According to one-shot HSE06 on r2SCAN+rVV10 orbitals and geometries, an unsupported 4-cation-layer Hf<sub>0.5</sub>Zr<sub>0.5</sub>O<sub>2</sub> (010) slab cleaved from the monoclinic P21/c phase (Hf and Zr alternating from plane to plane, clean and uncapped) (remark: not checked against measurements; the film left that phase as it relaxed, and what it became depends on the search) has an excess energy per surface area (mean of both faces, relative to the crystal) of 1.148 J/m² and an energy relative to the bulk monoclinic (P21/c) phase of 475.7 meV per cation. At the r2SCAN+rVV10 level, the reaction Ru(tmm)(CO)3 → C7H5O3Ru* + H* (by C-H scission; Ru(tmm)(CO)3 = tricarbonyl(trimethylenemethane)ruthenium) at a full inhibitor layer of (dimethylamino)trimethylsilane (bound by SiMe3(NMe2) → SiC5H14N* + ½ H2; 2.0 per nm²) on pristine Co(0001) (A = 1.47 nm² per cell) (remark: not checked against measurements; the inhibitors move aside, over an unknown barrier) shows a reaction energy (from the separated reactants to the adsorbed products) of -1.54 eV. At the ωB97X-D3(BJ) level, gaseous ZrCl2(OtBu)⁺ (singlet, cation of: (tert-butoxo)dichlorozirconium) shows a zero-point energy of 3.514 eV. At the r2SCAN + Landauer transport level, interstitial O at the asymmetric 52.2° grain boundary (3 -4 0)/(2 -11 10) (Σ75) in bcc Mo (site ranked 73 of 142 from the most stable by a learned potential, 0.67 solute atoms per nm²) (remark: this method missed its lab check on pure metals' clean boundaries) shows a specific resistance added to the clean boundary's of 0.052 fΩ m², a specific resistance of 0.997 fΩ m², a mean electron reflection probability (incident from the (3 -4 0) grain) of 54.3 %, a mean electron reflection probability (incident from the (2 -11 10) grain) of 53.6 % and a Landauer conductance per area of 0.5418 ×10¹⁵ S/m². According to PBEsol ΔSCF on r2SCAN+rVV10 geometries, a C atom (in C4H9O; bonded to 2 H, O and C) of reacted butanal (turned into C4H9O (with H from the slab, on Ru)) on H-covered Ru(0001) (θ = 1 ML, fcc sites) (surface concentration Γ = 0.99 nm⁻²) (remark: its lab check passed, but had no case like this; other products may be lower) has a core-level C 1s binding energy (from the Fermi level, calibrated to one measured line) of 285.88 eV. According to ωB97X-D3(BJ), gaseous hfac (name: the neutral radical of the hexafluoroacetylacetonato ligand) has a C-O bond length of 1.212 Å, a shortest C-C bond length of 1.459 Å, a longest C-C bond length of 1.556 Å, a C-H bond length of 1.094 Å, a shortest C-F bond length of 1.331 Å and a longest C-F bond length of 1.342 Å. At the rev-vdW-DF2 level, the bond scission of adsorbed BHCl that gives BCl* and H* on copper (111) shows a B-H distance in the transition state (breaking bond) of 1.82 Å, a magnitude of the transition state's imaginary frequency (rigid slab) of 629 cm-1, a net Bader charge on the adsorbate in the transition state of -0.22 e and a zero-point correction to the forward barrier of -0.10 eV. According to r2SCAN+rVV10, zinc blende Al0.75Sc0.25N with Zr on 18.8% of the cation sites and compensating vacancies on 6.25% of the cation sites (stress-free, one quasi-random Al24Sc12Zr9N48 cell) has a mean Bader charge of Al of 2.48 e, a mean Bader charge of Sc of 1.88 e, a mean Bader charge of Zr of 2.25 e and a mean Bader charge of N of -2.13 e.